DFT results

Calculations on C on O's site next to Ti on Hf's site in monoclinic HfO2 (P21/c) (charge +2, on the O site with 3 Hf at 2.04 to 2.14 Å) with r2SCAN meta-GGA yield a Bader charge of O (one atom 1.7 Å from the defect's centre) of -1.21 e, a Bader charge of O (one atom 1.8 Å from the defect's centre) of -1.20 e, a Bader charge of O (one atom 2.3 Å from the defect's centre) of -1.33 e, a Bader charge of O (one atom 2.6 Å from the defect's centre) of -1.32 e, a Bader charge of Hf (one atom 2.8 Å from the defect's centre) of 2.63 e and a Bader charge of O (one atom 2.9 Å from the defect's centre) of -1.31 e. Calculations on the Ti-Sr pair (Ti<sub>Hf</sub>–Sr<sub>Hf</sub>) in ordered Hf<sub>0.5</sub>Zr<sub>0.5</sub>O<sub>2</sub> (Pc) (polar orthorhombic phase, Hf and Zr in alternate (001) planes, charge -2, atom: O with 1 Ti at 1.79 Å, 1 Zr at 2.20 Å and 1 Sr at 2.45 Å, 1.8 Å from the defect) with r2SCAN meta-GGA yield a Bader charge of O (ground state) of -1.19 e and a change in the Bader charge of O (from the perfect crystal) of 0.13 e.